Calculated properties

Within LDA+U, Ca2VO4 (Pbam) (no spin) (remark: doubtful: it includes the strain energy of another functional's geometry) is found to have an energy relative to the ferromagnetically initialized configuration of 614.2 meV per V atom.
Within DFT-PBEsol, RbCaVI2Cl4 (C2, no. 5) (no spin) is found to have an energy relative to the ferromagnetically initialized configuration of 870.2 meV per V atom.